First-principles data

formula & symmetry & case & functional & remark & substitution energy E$_{sub}$ [eV] \\
\hline
trigonal Mg$_2$Cd$_4$S$_5$Se & P3m1 & Au substitutional on Mg (next to 1 S and 3 Se), substituted fraction x = 1/6 & GGA-PBE & - & 3.60 \\
BaMg2Al2 & Cm & Ga substituting for Al (next to 3 Al and 3 Mg), 1 in 12 & PET-OMat-S (machine-learned potential) & - & -0.43 \\
orthorhombic GeSiO$_4$ & Cmmm & Al substitutional on Si, substituted fraction x = 1/4 & GGA-PBEsol & - & 0.98 \\
tetragonal Ga$_3$AlP$_4$ & P$\bar{4}$m2 & Sb substitutional on P (next to 4 Ga), substituted fraction x = 1/16 & PET-OMat-S (machine-learned potential) & - & 1.06 \\
ZrSi5N8 & I-4 & Bi substituting for Si (site 1 of 2), 1 in 10 & WC & doubtful: it includes the strain energy of another functional's geometry & 5.31 \\
CsCl-type CaHg & Pm-3m & Ga substituting for Hg, 1 in 16 & GGA-PBEsol & - & 0.40 \\
cubic YScAuGa & P$\bar{4}$3m & Ti substitutional on Y, substituted fraction x = 1/8 & GGA-PBEsol & - & 0.82 \\
rhombohedral Zr$_2$CN & R$\bar{3}$m & Si substitutional on C, substituted fraction x = 1/8 & r²SCAN & - & 3.53 \\
SnSi3 & P-4m2 & Ga substituting for Sn, 1 in 8 & LDA & doubtful: it includes the strain energy of another functional's geometry & -0.03 \\
trigonal SnGe$_3$Si$_8$ & P3m1 & Al substitutional on Si (site 4 of 8), substituted fraction x = 1/24 & PET-OMat-S (machine-learned potential) & - & 0.32 \\
tetragonal KCdSb & P4/nmm & Ge substitutional on Sb, substituted fraction x = 1/8 & LDA & - & 0.93 \\
monoclinic Cd$_3$SSe$_2$ & Cm & Cl substitutional on S (site 1 of 2), substituted fraction x = 1/6 & r²SCAN & - & 0.69 \\
trigonal In$_5$GaPAs$_5$ & P3m1 & Ge substitutional on As (site 2 of 5), substituted fraction x = 1/15 & LDA & - & 1.15 \\
triclinic Ca$_2$Be$_4$As$_3$P & P1 & Te substitutional on As (site 2 of 3), substituted fraction x = 1/15 & r²SCAN & doubtful & 1.18 \\
Ta4CN & P-3m1 & S substituting for C, 1 in 4 & GGA-PBEsol & doubtful & 1.97 \\
orthorhombic Ta$_3$NbC$_4$ & Cmmm & P substitutional on C (next to 1 Nb and 5 Ta), substituted fraction x = 1/16 & vdW-DF & doubtful: it includes the strain energy of another functional's geometry & 2.02 \\